Calculated properties

formula  theory  remark  thermochemical threshold energy at 0 K [eV]
the gas-phase dissociative electron attachment e⁻ + CrF5 → CrF4⁻ + F  ωB97M-V//ωB97X-D3(BJ)  not checked against measurements; far from the other functionals  -2.49
the gas-phase dissociative electron attachment e⁻ + SnOCl2 → SnOCl⁻ + Cl  B2GP-PLYP-D3(BJ)//ωB97X-D3(BJ)  not checked against measurements  -0.53
Br⁻ formation from gaseous SiFClBr by electron-induced ion-pair dissociation, leaving SiFCl⁺  r²SCAN-D4//ωB97X-D3(BJ)  not checked against measurements  8.90
electron-attachment-induced NH2 loss from gas-phase Si(NH2)4 giving Si(NH2)3⁻  ωB97M-V//ωB97X-D3(BJ)  not checked against measurements  4.11
the gas-phase dissociative electron attachment e⁻ + TiCl(NMe2)2 → TiCl(NMe2)⁻ + NMe2  PBE0-D3(BJ)//ωB97X-D3(BJ)  not checked against measurements; a ground state's spin is unsure  2.85
gas-phase electron-impact dissociative ionization FeCl2(CO)3 + e⁻ → Cl⁺ + FeCl(CO)3 + 2e⁻  PBE0-D3(BJ)//ωB97X-D3(BJ)  not checked against measurements; a ground state's spin is unsure  15.69
gas-phase ion-pair formation e⁻ + Ta(NMe2)4 → Ta(NMe2)3⁺ + NMe2⁻ + e⁻  r²SCAN-D4//ωB97X-D3(BJ)  not checked against measurements  7.80
gas-phase ion-pair formation e⁻ + ScMe2(OH) → ScMe(OH)⁺ + CH3⁻ + e⁻  ωB97M-V//ωB97X-D3(BJ)  not checked against measurements  8.90